At the r2SCAN level, YTiSbO6 [P312, no. 149] shows a volume of 12.5 Å³/atom.

At the the RPA on the volume (on r²SCAN's orbitals) level, alpha-Ti2Be17 shows a volume by the RPA of 8.76 Å³ per atom.

At the r2SCAN level, Sr2Si5N8 [Pmn21, no. 31] shows a density of 3.90 g/cm³, an energy above competing phases of -48 meV/atom and a cohesive energy of 5.74 eV/atom.

At the r2SCAN level, LiCl [P63mc] shows a net moment of 0.00 μB/atom.